DFT results

At the SevenNet-l3i5 (machine-learned potential) level, Ru5Ni4 in I4/mmm shows an incompressibility of 277 GPa.
According to MACE-MPA-0 (machine-learned potential), Pb3GeSe4 in I4/mmm, #139 has an incompressibility of 47 GPa.
According to SevenNet-l3i5 (machine-learned potential), PbGe2Br6 in C2/m, #12 has an incompressibility of 2 GPa.
According to PET-OMAD-S (machine-learned potential), Hf4SiC3 in P63/mmc, #194 has an incompressibility of 187 GPa.